First-principles data

a single F adatom on W(110)
functional: r²SCAN+rVV10
distance to the nearest W atom (at its lowest site): 2.12 Å
height above the clean surface's outermost atom (at its lowest site): 1.67 Å
Bader charge (at its lowest site): -0.73 e
magnitude of its Hirshfeld spin moment (at its lowest site): 0.00 μB